Simulation summary

ScAl3N4 (P3m1); DD-RSH-CAM; theoretical lowest direct bandgap: 5.045 eV